Simulation summary

clean m-HfO<sub>2</sub>(001), etch step *HfCl + HCl(g) → *HfCl-Cl + H (on 1 O), where Cl is shared with Hf (HCl splitting its H-Cl bond; once the site has reacted with 1 HCl), 1.06 nm² surface cell by RPBE//r2SCAN+rVV10 (remark: not checked against measurements; other bonds change too; the surface is metastable, as it has a lower form) -> energy of the same dissociation (from the separated reactants to its lowest product found, which may be bonded otherwise than in the equation) -0.32 eV
rutile MgF<sub>2</sub> (P4<sub>2</sub>/mnm, #136), magnesium-site silver (AgMg) by DD-RSH-CAM (remark: this charge state isn't settled) -> distance from the Ag atom to its nearest neighbour, F (charge +3) 1.81 Å, displacement of the Ag atom from the lattice site (charge +3) 0.00 Å, distance from the Ag atom to its nearest neighbour, F (charge +2) 1.85 Å, displacement of the Ag atom from the lattice site (charge +2) 0.01 Å, distance from the Ag atom to its nearest neighbour, F (charge +1) 2.01 Å, displacement of the Ag atom from the lattice site (charge +1) 0.01 Å
ZnSe (F-43m), in shear on (111) along [11-2], other stresses relaxed by r2SCAN meta-GGA -> distance between the Zn-Se neighbours that the load stretches most (at 38.5% shear strain) 2.538 Å, distance between the Zn-Se neighbours that the load stretches most (at 42% shear strain) 2.553 Å, distance between the Zn-Se neighbours that the load stretches most (at 45.5% shear strain) 2.572 Å, distance between the Zn-Se neighbours that the load stretches most (at 49% shear strain) 2.593 Å, distance between the Zn-Se neighbours that the load stretches most (at 52.5% shear strain) 2.613 Å, distance between the Zn-Se neighbours that the load stretches most (at 56% shear strain) 2.632 Å
transition state for conversion of RhClI<sub>2</sub> and HI into RhI<sub>3</sub> and HCl by homogeneous vapor-phase protonolysis, singlet pathway by ωB97X-D3(BJ) -> Rh-Cl distance (breaking bond) 2.34 Å, Rh-Cl Mayer bond order (breaking bond) 0.73, H-I distance (breaking bond) 1.70 Å, H-I Mayer bond order (breaking bond) 0.77, Rh-I distance (forming bond) 2.46 Å, Rh-I Mayer bond order (forming bond) 0.95
α-quartz SiO<sub>2</sub> (P3<sub>2</sub>21, #154), silicon-site phosphorus paired with the silicon vacancy (PSi–VSi), μ<sub>tot</sub>(q = +1) = 2 μB, μ<sub>tot</sub>(q = 0) = 1 μB by DD-r2SCAN -> transition level above valence band (+1/0) 4.16 eV, transition level below conduction band (+1/0) 6.42 eV
pre-reactive complex for the protonolysis reaction IrClF5 + HCl → IrCl2F4 + HF in the gas phase, quartet by r2SCAN-D4//ωB97X-D3(BJ) (remark: not checked against measurements; strong spin-orbit coupling is left out) -> enthalpy at 298 K relative to the separated reactants 32.5 kJ/mol
4H-SiC (P63mc), Ca on Si's site, 4H polytype, quasi-cubic (k) Si site, charge -2 by r2SCAN + T-matrix (remark: not checked against measurements; the defect's scattering is probably a little low; a charged defect's resonance can depend on the cell's size) -> lowest resonant phonon-scattering frequency (sharp or broad, from the scattering phase shifts) 5.0 THz
β-Si<sub>3</sub>N<sub>4</sub>(0001) (NH<sub>2</sub>: 6.0 nm⁻², NH: 6.0 nm⁻²), band of the symmetric N-H stretch of weakly hydrogen-bonded NH2 bonded to Si (one mode per cell) at the reacting site after the step N-H* + Hf(NEtMe)4 → N-Hf(NEtMe)3* + HNEtMe, cell area 1.5 nm² by r2SCAN+rVV10 (remark: not checked against measurements; the product may have lower forms) -> infrared intensity (per cell, field normal to the surface) 7.6 km/mol
the reaction H2O* → OH* + H* on Mo(110) precovered with 4.5 N(CH3)2 per nm², 1.12 nm² cell by r2SCAN+rVV10//rev-vdW-DF2 (remark: the same calculation in rev-vdW-DF2 missed its lab check on clean surfaces' barriers; the layer rearranges into a higher form than its reference, and a lower one may exist; any barrier to entering the layer is left out) -> energy of the transition state relative to the gas-phase reactant 0.07 eV
uncovered β-Mo<sub>2</sub>N (001) surface, ordered monolayer of the carboxylic acid C19H38O2 (R-COOH → RCOO* + ½ H2, R = octadecyl), molecular coverage 5.54 nm⁻², 1 per periodic cell by BEEF-vdW on rev-vdW-DF2 geometries (remark: this kind of calculation missed its lab check; r2SCAN+rVV10's magnetism here may be an artefact; such changes were mostly too negative) -> change in work function on coating -0.82 eV
gas-phase dissociative electron attachment e⁻ + MoCl4(OMe) → MoCl3(OMe)⁻ + Cl by CCSD(T)//ωB97X-D3(BJ) (remark: not checked against measurements; some of this molecule's thresholds have a large triples correction) -> thermochemical threshold energy at 0 K 0.00 eV
amorphous In-Ga-Zn-O (In:Ga:Zn = 1:1:2), O atom (neighbours Ga at 1.85 Å (which has 5 O), In at 2.10 Å (5 O), In at 2.15 Å (6 O), Zn at 2.38 Å (5 O)), defect-free, melt-quenched sample 5, broadened by 1 eV, energy scale aligned to the experimental peak of ZnO by r2SCAN with half a core hole (remark: such values missed their lab check; a learned potential made the glass) -> onset of the O K-edge absorption (where the cross-section reaches 0.25 Mb) 532.07 eV, centroid of the O K-edge absorption (over 528 to 548 eV) 538.75 eV, peak energy of the O K-edge absorption (1st of 2 peaks) 537.3 eV, peak energy of the O K-edge absorption (2nd of 2 peaks) 539.2 eV
F (interstitial) at the commensurate heterointerface of tetragonal-structure MoSi<sub>2</sub>(110) and Ru(0001), areal solute density 1/1.24 nm⁻², commensurate 7:19 surface cells, θ = 4.2°, ε(Ru) = 1.6%, 1.3% by DFT (PBEsol) (remark: not checked against measurements; an idealized interface, with no sites tried inside the Ru) -> segregation energy from an interstitial site in bulk MoSi2 (negative if bound) (most stable site) -2.25 eV
acetic acid adsorbed on amorphous Ta2O5 with 4.7 OH per nm², coverage 0.79 per nm², reacted: split into C2H3O2 (on Ta) and H (on O), 1 O-H bond opened by rev-vdW-DF2//r2SCAN+rVV10 (remark: not checked against measurements; one small patch, and a learned potential made the glass; the surface is metastable, as it has a lower form; other products may be lower) -> reactive adsorption energy from the gas (negative if exothermic) -1.35 eV
gas-phase reaction MoCl<sub>2</sub>F<sub>2</sub> + HF → MoClF<sub>3</sub> + HCl by ωB97X-D3(BJ) -> Mo-Cl distance (reacting bond in the first reactant) 2.23 Å, Mo-Cl Mayer bond order (reacting bond in the first reactant) 1.11, Hirshfeld charge on the Mo in the first reactant 0.81 e, H-F distance (reacting bond in the second reactant) 0.93 Å, H-F Mayer bond order (reacting bond in the second reactant) 0.97
wurtzite GaN (P6<sub>3</sub>mc, #186), gallium-site boron paired with gallium-site iron (BGa–FeGa), charge +1, spin 3, about C1 symmetry, nucleus: Ga with 4 N at 1.94 to 1.96 Å, 3.18 Å from the atom with the most spin by r2SCAN on HSE06 geometries (remark: a state with opposed spins is lower; not HSE06's ground state) -> quadrupole coupling eQVzz/h of ⁶⁹Ga 5.77 MHz, net spin on the atom (in its Voronoi cell) 0.011 electrons
slab model of the monoclinic ZrO<sub>2</sub> (111) surface (P21/c, free-standing, 6 cation layers), bare, Si_Zr doping, 1 per 49 Å² cell, dopants in the topmost cation layer by LDA on r2SCAN+rVV10 geometries (remark: the same calculation in r2SCAN+rVV10 missed its lab check) -> segregation energy from the film's middle (negative if favorable) -1.811 eV per Si
amorphous indium zinc oxide with an atomic In:Zn ratio of 1:1, O atom (bonded to 1 In and 3 Zn; 2.77 Å from the defect) at interstitial H (charge -1; as H on metal; nearest metals Zn at 1.7 Å, Zn at 1.8 Å, Zn at 2.8 Å, Zn at 3.1 Å and In at 3.5 Å) by r2SCAN meta-GGA (remark: such values missed their lab check; a learned potential made the glass; usually not the lowest form at this charge) -> quadrupole coupling C_Q of ¹⁷O -1.87 MHz, field-gradient asymmetry η 0.35
the reactant complex of the gas-phase protolysis Ti(CH3CH(CH3)O)4 + N2H4 → Ti(CH3CH(CH3)O)3(NH2NH) + CH3CH(CH3)OH, singlet by ωB97X-D3(BJ) -> entropy at 298 K and 1 bar relative to the separated reactants -169.6 J/(mol K), total Hirshfeld charge on the first reactant's atoms -0.18 e
periclase (MgO), oxygen-site fluorine paired with magnesium-site sodium (FO–NaMg), charge 0, atom: F with 5 Mg at 2.09 to 2.22 Å and 1 Na at 2.22 Å, part of the defect by HSE06 ΔSCF on r2SCAN geometries (remark: such values missed their lab check, which had only other elements) -> core-level F 1s binding-energy shift (relative to F on O's site at charge +1) -0.59 eV
pristine (101) face of TiO<sub>2</sub> in the anatase structure, ordered monolayer of the carboxylic acid C12H22O2 (R-COOH → RCOO* + H*, R = undec-10-enyl, H* on a surface anion) by optB88-vdW on rev-vdW-DF2 geometries (remark: this kind of calculation missed its lab check) -> packing density with the lowest energy per molecule (out of 2.58, 3.45 and 5.17) 3.45 molecules/nm²
otherwise H-covered GaN(0001), reaction NH3(g) + CH3* → NH2* + CH4(g) (exchange with a surface group; the molecule's H atom bonds to the surface group's C atom, and the rest of the molecule stays on the surface) at a surface Al atom next to Ga, H on three top atoms in four, a neighbouring Ga bears H, 1.05 nm² cell by transition-state theory on HSE06-D3(BJ)//r2SCAN+rVV10 (remark: not checked against measurements) -> log10 of the rate of crossing the barrier in s⁻¹ (from the gas at 1 Torr, per free site, 1100 °C) 4.6, log10 of the rate constant of crossing the barrier in s⁻¹ (from the adsorbed state, 700 °C) 6.9, log10 of the rate constant of crossing the barrier in s⁻¹ (from the adsorbed state, 900 °C) 7.9, log10 of the rate constant of crossing the barrier in s⁻¹ (from the adsorbed state, 1100 °C) 8.7
amorphous In-Ga-Zn-O (In:Ga:Zn = 1:1:4), Zn atom (bonded to 4 O at 1.89 to 2.14 Å), pristine structure from quench run 5 by HSE06 on r2SCAN geometries (remark: such values missed their lab check; a learned potential made the glass) -> quadrupole coupling C_Q of ⁶⁷Zn -30.3 MHz
interfacial W in the Ir(111)/Al<sub>2</sub>O<sub>3</sub>(0001) coincidence interface (alpha polymorph of Al<sub>2</sub>O<sub>3</sub>, Al-terminated), solute coverage 1 atom per 0.77 nm², 3:1 coincidence cell, 30° rotation, Al<sub>2</sub>O<sub>3</sub> strained -1.1% and -1.1% by r2SCAN meta-GGA (remark: not checked against measurements; an idealized interface, with no sites tried inside the Al2O3; the cell's two interfaces act on each other across the thin layer) -> free-surface segregation energy from a substitutional site in bulk Ir (negative if bound) (solute on the Ir fracture surface) -0.35 eV
TaSi2 (P6222), Be on Si's site, rich limits set by the pure elements or spontaneous vacancies, ignoring other compounds by optB86b-vdW on r2SCAN geometries (remark: not checked against measurements) -> solution energy (Ta-rich, Be from bulk Be) -0.24 eV, solution energy (Si-rich, Be from bulk Be) 0.44 eV
bare TiN(100), C atom (in CH3; bonded to 3 H, and to Ti of the surface) of the adsorbed product of the step AlMe3 → AlMe2* + Me*, coverage 0.86 per nm² by r2SCAN on r2SCAN+rVV10 geometries (remark: the program warned about the relaxation's electronic state; the product may have lower forms) -> Bader charge of C (ground state) -0.35 e, Bader charge of C (with the core hole, counting its charge) -1.21 e, adsorbate's gain of Bader electrons with the core hole (which overstates the charge transfer) 0.55
vitreous SnO<sub>2</sub>, one triplet O2 molecule, site of lowest insertion energy in one supercell, nearest atom of the unperturbed glass 2.67 Å from its center, tightest contact O–O 2.63 Å, thermal motion neglected by r2SCAN+rVV10 (remark: a learned potential made the glass; the search can miss sites where the gas takes an electron or reacts) -> harmonic wavenumber of the guest with the glass held still (highest mode) 1620 cm-1, harmonic wavenumber of the guest with the glass held still (2nd highest mode) 190 cm-1, harmonic wavenumber of the guest with the glass held still (3rd highest mode) 180 cm-1, harmonic wavenumber of the guest with the glass held still (4th highest mode) 100 cm-1, harmonic wavenumber of the guest with the glass held still (5th highest mode) 80 cm-1, harmonic wavenumber of the guest with the glass held still (6th highest mode) 60 cm-1
amorphous In-Ga-Zn-O (In:Ga:Zn = 5:1:6), In atom (neighbours O at 2.08, 2.08, 2.09 and 2.41 Å; H at 1.71 Å; nearest metal Zn at 2.84 Å; 1.71 Å from the defect) at an O vacancy with one H 3.3 Å away (charge -1; as H on metal; the missing O was bonded to 2 In and 2 Zn; the metals nearest to the vacant site are In at 1.6 Å, Zn at 1.8 Å, Zn at 2.0 Å, Zn at 2.3 Å and Zn at 3.6 Å) by LAK on r2SCAN geometries (remark: such values missed their lab check, which had only other elements; a learned potential made the glass; it may ionize in a larger cell; metals trap two of the electrons, and in HSE06 such forms are almost never as stable as charge +1; the sign means little, as η is near 1) -> quadrupole coupling C_Q of ¹¹⁵In -243 MHz, field-gradient asymmetry η 0.93
diamond cubic Si (Fd-3m, #227), nitrogen interstitial paired with an oxygen interstitial (N<sub>i</sub>–O<sub>i</sub>), μ<sub>tot</sub>(q = +1) = 0 μB, μ<sub>tot</sub>(q = 0) = 1 μB by DD-r2SCAN + one-dimensional multiphonon theory with HSE06 coupling (remark: one charge is never the lowest (negative U); one vibration describes it poorly; the carrier changes its orbital on the way; from an extrapolated curve; other routes probably dominate; such values missed their lab check badly, and real capture can be far faster) -> direct multiphonon capture cross-section at 300 K (electron capture at charge +1) 7.2e-15 cm²
the gas-phase protolysis Pt(CH3)2(cod) + CH3CH2OH → Pt(CH3CH2O)(CH3)(cod) + CH4, cod: 1,5-cyclooctadiene by ωB97M-V//ωB97X-D3(BJ) (remark: this method missed its lab check on transition metals' reaction enthalpies) -> reaction enthalpy at 298 K -27.5 kJ/mol, Gibbs energy of reaction at 100 °C and 1 bar -13.1 kJ/mol, Gibbs energy of reaction at 200 °C and 1 bar -8.6 kJ/mol, Gibbs energy of reaction at 300 °C and 1 bar -3.9 kJ/mol, Gibbs energy of reaction at 400 °C and 1 bar 0.9 kJ/mol
S/Rh(100) with 0.9 S atoms nm⁻² adsorbed on the originally clean surface, 1.15 nm² surface cell by RPBE//r2SCAN+rVV10 (remark: r2SCAN+rVV10 missed its lab check on level shifts) -> work function 4.96 eV, change in work function from the unmodified surface 0.04 eV
wurtzite AlN (P63mc), Li on Al's site next to Y on Al's site, charge -1, spin 1/2, about Cs symmetry, nucleus: Li with 4 N at 1.95 to 2.18 Å, part of the defect, 2.18 Å from the atom with the most spin by HSE06 hybrid DFT -> principal ⁷Li hyperfine value (smallest in size) -1.67 MHz, principal ⁷Li hyperfine value (middle in size) -9.00 MHz, principal ⁷Li hyperfine value (largest in size) -9.64 MHz